Computed values

Compound; Symmetry; System; Functional; Theoretical band gap [eV]
Mg₂CdHgTe₄; Cm, #8; -1.5% biaxial strain in the (001) plane; HSE06@PBE; 1.79
HgSTe4; Pmmn; -; HSE06; 0.00
SnSi₃O₈; Immm, #71; -2% biaxial strain in the (001) plane; PBE; 3.76
NbW₂Mo; Pmmm, #47; +2.25% shear strain between [100] and [001]; PBE; 0.00
Ge₆S₅Se; P2/m, #10; -; r2SCAN; 0.00
cubic CaZrO3; Pm-3m; at 1.5 GPa; HSE06@PBE; 5.28
Y₂TaNbO₈; C2, #5; +3% uniaxial strain along [010], other dimensions held; PW91; 3.50
HfZrO₄ (HZO); Cm, #8; on the lattice of HfTiO4; mBJ; 5.76